Computed values

## CH2NH* on Si-terminated TiSi(210) (cell axes b < c < a)
RPBE//rev-vdW-DF2 results
remark: the same calculation in rev-vdW-DF2 missed its lab check on binding energies
adsorption free energy in the harmonic approximation at 200 °C and 10 Pa: 0.57 eV
adsorption free energy in the harmonic approximation at 300 °C and 10 Pa: 0.85 eV
adsorption free energy in the harmonic approximation at 400 °C and 10 Pa: 1.12 eV

## (2×1)-reconstructed Si(100) surface with each dimer atom capped by one H, reacted Br2 (split into 2 × Br (on Si)), coverage 0.85 per nm²
r²SCAN on r²SCAN+rVV10 geometries results
remark: other products may be lower
vacuum-level shift upon adsorption (vs. the adsorbate-free surface): 0.34 eV

## the aqueous equilibrium [FeCl4]⁻ + Cl⁻ + H2O ⇌ [FeCl5(H2O)]²⁻
ωB97M-V/C-PCM//B3LYP-D4 with no outer waters results
remark: the same calculation in ωB97M-V/SMD missed its lab check
log stability constant (log₁₀ K) at 25 °C: -3.5

## amorphous Ga-Zn oxide (Ga:Zn = 5:1), O atom (bonded to 2 Ga and 1 Zn; 3.14 Å from the defect) at an O vacancy (charge 0; the missing O was bonded to 3 Ga; nearest metals Ga at 1.5 Å, Ga at 1.9 Å, Ga at 2.5 Å, Ga at 3.1 Å and Ga at 3.5 Å)
HSE06 on r²SCAN geometries results
remark: such values missed their lab check; a learned potential made the glass
C_Q(¹⁷O): 2.16 MHz

## single Cr atom on free-standing graphene with a 3-atom vacancy cluster (trivacancy)
r²SCAN+rVV10 results
remark: this method missed its lab check
E_b at the lowest-energy site, relative to the free atom (positive = bound): 5.80 eV
energy relative to bulk Cr at its deepest site: -2.05 eV
energy relative to an adatom on the pristine sheet at its deepest site: -5.39 eV

## amorphous In-Ga-O with In:Ga = 1:5, Ga atom (bonded to 4 O; to 5 O without the defect; 3.90 Å from the defect) at interstitial H (charge -1; as H on metal; nearest metals Ga at 1.7 Å, In at 2.3 Å, Ga at 2.5 Å, In at 2.8 Å and In at 3.1 Å)
LAK on r²SCAN geometries results
remark: such values missed their lab check; a learned potential made the glass; usually not the lowest form at this charge
quadrupole interaction constant C_Q of the ⁷¹Ga nucleus: -27.9 MHz

## the gas-phase reaction Mo(cyclo[CH2CHCHCHCHCHCH])(CO)2 + C6H5OH → MoH(cyclo[CH2CHCHCHCHCHCH])(OC6H5)(CO)2, second reactant: a molecular model of a phenolic hydroxyl; surface modeled: an oxidised carbon mask, or a resist
ωB97X-D3(BJ) results
remark: a species has a lower, rearranged form
S(products) − S(reactants) at 298 K and 1 bar: -190.6 J/(mol K)
change in zero-point energy on reaction: -4.5 kJ/mol

## SiBr2Cl_ads → SiBrCl_ads + Br_ads on silicon-terminated TiSi2(111) with the C54 structure
harmonic transition-state theory on RPBE//rev-vdW-DF2 results
decadic logarithm of the forward rate coefficient in s⁻¹ at 200 °C: 12.0
decadic logarithm of the forward rate coefficient in s⁻¹ at 300 °C: 12.1
decadic logarithm of the forward rate coefficient in s⁻¹ at 400 °C: 12.1
log10 of the backward rate constant in site⁻¹ s⁻¹ at 300 °C and unit coverages: 11.1

## monoclinic zirconium(IV) oxide, Ge replacing Zr (GeZr), in its lowest form at each charge
DFT-r2SCAN results
remark: the supercell may bias an open shell's anisotropy; not checked against measurements
biaxial strain coefficient of the formation energy ((001) plane, tensile strain positive) in charge state +1, Fermi energy at the valence-band maximum: 186 meV/%
rate of change of formation energy with axial tensile strain, stress applied along [100] only, charge +1, electron chemical potential at the valence band maximum: 74 meV/%

## HF* + O* → OH* + F* on W(110)
harmonic transition-state theory on r²SCAN+rVV10//rev-vdW-DF2 results
remark: the same calculation in rev-vdW-DF2 missed its lab check on barriers
200 °C forward rate constant per site at unit coverages, log10(k/s⁻¹): 11.9
300 °C forward rate constant per site at unit coverages, log10(k/s⁻¹): 11.8
400 °C forward rate constant per site at unit coverages, log10(k/s⁻¹): 11.7
log10 of the backward rate constant in site⁻¹ s⁻¹ at 300 °C and unit coverages: 9.8

## Ir(111)-(2×2) with 0.25 ML of O in fcc sites, surface Ir atom (bonded to 9 Ir, and to O of the adsorbate; 1.2 Å below the adsorbate-free surface's top heavy atom; Ir-Ir 2.66 to 2.75 Å, Ir-adsorbate O 2.05 Å) beside reacted acetic acid (split into C2H3O (on Ir and O) and OH (on Ir)), coverage 0.98 per nm²
PBEsol ΔSCF on r²SCAN+rVV10 geometries results
remark: other products may be lower
Ir 4f7/2 core-level binding energy relative to E_F (calibrated against one experimental peak): 60.64 eV
Ir 4f7/2 binding energy shift relative to the substrate peak: -0.17 eV

## gas-phase dissociative electron attachment e⁻ + HfH(vinyl)3 → HfH(vinyl)2⁻ (rearranged) + C2H3
PBE0-D3(BJ)//ωB97X-D3(BJ) results
remark: not checked against measurements
0 K thermochemical threshold energy: 3.01 eV